First-principles data

| crystal | space group | functional | result |
|---|---|---|---|
| Zr5Ru19P12 | P-62m, No. 189 | DFT (PBEsol) | ρ 9.04 g/cm3; decomposition energy (negative if stable) -8 meV per atom; total density of states (TDOS) at EF 0.50 per eV per atom |
| As2TeS2 | C2/m, No. 12 | r2SCAN+rVV10 | net spin moment 0.00 μ_B/atom |
| LiZrGe | P4/nmm, No. 129 | DFT (r2SCAN) | relative total energy ΔE of the half-Heusler structure 285 meV per atom |
| BaSrSiO4 | P-3m1 | hybrid DFT (HSE06) | calculated bandgap energy 6.00 eV |